| Formula | Symmetry | Functional | Remark | Mixing energy relative to Pb and Ag in the Fm-3m structure [meV per atom] |
|---|---|---|---|---|
| AgPb3 | Pm-3m | PBE | doubtful: it includes the strain energy of another functional's geometry | 86.17 |